First-principles data

[PBEsol] AlPd3Pt4 [#139], neutral antisite Al on the Pd sublattice (next to 4 Pd and 8 Pt), 32-atom cell, from the pure elements: formation enthalpy = -2.30 eV